zinc-blende GaAs in F-43m, cubic, nearest-neighbor V_Ga–B_Ga pair, charge 0, spin 3/2, about Cs symmetry, nucleus: As with 1 B at 2.16 Å and 3 Ga at 2.49 Å, 3.47 Å from the atom with the most spin by HSE06 (remark: the ground state is unsure; the isotropic part lacks core polarization; in a test radical the isotropic part was over 25% off the all-electron value) → isotropic part of the ⁷⁵As hyperfine interaction 24.2 MHz, axial component T of the As-75 hyperfine tensor (A∥ = a_iso + 2T) 5.57 MHz